α-cristobalite SiO2(101) with 4.9 single silanols per nm², N atom (in C12H33N4Ti; bonded to 2 C and Ti; N-C 1.45 to 1.46 Å, N-Ti 1.98 Å) of reacted Ti(NEtMe)4 (turned into C12H33N4Ti (with H from the slab, on O)), coverage 0.61 per nm² by HSE06 ΔSCF on r2SCAN+rVV10 geometries (remark: its lab check passed, but had no case like this; other products may be lower) -> N 1s core-electron binding energy (CEBE) from the adsorbate-free substrate's vacuum level on a scale anchored to one measured line 402.69 eV
amorphous Si3N4 with 4.3 F and 4.3 NH per nm², surface N atom (bonded to H and 2 Si; 1.8 Å below the surface's top heavy atom; one of 5 alike) by HSE06 ΔSCF on r2SCAN+rVV10 geometries (remark: its lab check passed, but had no case like this; one small patch, and a learned potential made the glass; the surface is metastable, as it has a lower form) -> E_B(N 1s) (E_vac = 0, calibrated to one experimental line) 403.45 eV, binding energy offset of the nitrogen 1s photoemission peak from the substrate's own peak 0.54 eV
HfO2(-111) (monoclinic, hydroxylated, 2.3 terminal OH nm⁻² + 2.3 bridging OH nm⁻²), N atom (bonded to 2 C and Si; one of 2 alike) of intact adsorbed SiH(NMe2)3, surface coverage 0.76 nm⁻² by r2SCAN ΔSCF on r2SCAN+rVV10 geometries (remark: its lab check passed, but had no case like this) -> N 1s core-electron binding energy (CEBE) from the adsorbate-free substrate's vacuum level on a scale anchored to one measured line 403.81 eV